Simulation summary

Q: What does r2SCAN+U (U by linear response) give for MnFeF₆ (C2/c) (element: Mn)?
A: The band gap calculated with r2SCAN+U using its own U and without V is 2.45 eV.